Calculated properties

At the r2SCAN level, Cu3Au-type InNi₃ shows a net magnetic moment of 0.23 μB/atom. According to BEEF-vdW, a freestanding sheet of SnVSSe₃ in #6 (1 layer) has a net magnetic moment of 0.15 μB/atom.